First-principles data

DFT-r2SCAN run on ordered Cd0.5Zn0.5O (space group #8), initial space group Cm, form 2 finished: energy relative to the Cm (form 1) structure = -6.23 meV/atom